Formula & Functional & Remark & Result \\
\hline
P4/mbm Hf3Ge2(110) on I-42d CuBSe2(110) & r2SCAN+rVV10 & this method failed a lab check: work of separation & ideal work of separation (W$_{sep}$) 2.43 J/m² \\
Li(110)/Pd-ended PdCoO$_2$(0001) & r2SCAN+rVV10 & this method failed its lab check & separation work 3.07 J/m²; adhesion energy W$_{ad}$ (capped at twice the metal's surface energy) 1.10 J/m²; Young–Dupré contact angle 0 deg \\
tetragonal CuAlSe$_2$(101) deposited on tetragonal AgAlS$_2$(101) & r2SCAN+rVV10 & - & ideal work of adhesion 1.33 J/m²; closest approach of atoms across the junction 2.28 Å; interface dipole -0.13 eV \\
Ta(110)/baddeleyite-type ZrO$_2$($\bar{1}$11) & r2SCAN+rVV10 & this method failed a lab check: a work of adhesion's change between two substrates & separation work 2.12 J/m²; adhesion energy W$_{ad}$ (capped at twice the metal's surface energy) 2.12 J/m²; Young–Dupré contact angle 105 deg \\